ordered In0.625Ga0.375As in Pm, No. 6, neutral In-site vacancy (site 4 of 5), 32-atom cell, from the pure elements by WC (remark: doubtful: it includes the strain energy of another functional's geometry) => ΔEf 3.09 eV
MgCd2ZnSe4 in Pm, No. 6, neutral Zn-on-Mg antisite, 32-atom cell, from the pure elements by r2SCAN+D3(BJ) => ΔEf 1.37 eV
epsilon-Fe5Al8, Tl on the Al site (12-fold site), 1 in 16 by MACE-MPA-0 (machine-learned potential) => energy of substitution 2.53 eV
LaIrGe in P63/mmc, No. 194, (11-20) surface plane, 8.5 Å film by PET-OMAD-S (machine-learned potential) => E_surf 1.18 J/m²
ScTiAl6 in P4/mmm, No. 123, Cd on the Al site (next to 8 Al, 2 Sc and 2 Ti), 1 in 24 by r2SCAN-L (remark: doubtful: it includes the strain energy of another functional's geometry) => energy of substitution 0.61 eV
CaMgAuIn in Cmc21, (010) surface, 10.4 Å film by DFT-LDA => work function Φ 2.27 eV
TiTaNbRu3 in P4mm, No. 99, (110) surface plane, 6.5 Å film by r²SCAN => average nearest-neighbor distance ⟨dNN⟩ 2.645 Å, vertical distance between the film's topmost and bottommost nuclei 4.615 Å, shortest interatomic contact 2.571 Å
Zr2MnRh in P4/mmm, No. 123, (110) surface plane, 4.5 Å film by r²SCAN (remark: doubtful: a missing or small moment may come from starting with too little spin, or none) => work function Φ 3.55 eV
InBiS, Te on the S site in a sheet, 1 in 12 by HISS => calculated maximum gap around the Fermi energy 2.199 eV, calculated HOMO-LUMO energy gap ΔEHL 2.199 eV
Sn2Si6C5Ge3 in Pm, No. 6, neutral Si-site vacancy (site 3 of 6), 32-atom cell by r²SCAN => average outward breathing displacement of the defect's nearest neighbours 0.047 Å, maximum displacement of a host atom from its unrelaxed position 1.853 Å
Mn2Pd4InSn in R-3m, No. 166 by SCAN+rVV10 => DOS within ~0.4 eV of EF 0.377 states/eV per atom, spin polarization P close to the Fermi level -16.20 %, max. atomic spin moment ms 4.151 μB
perovskite CaIrO3 by r2SCAN-L => DOS within ~0.4 eV of EF 0.611 states/eV per atom